Q: What does GGA-PBEsol give for an atomically thin sheet of MoO3 (-1.2% biaxial strain in its plane)?
A: The IP is 8.40 eV.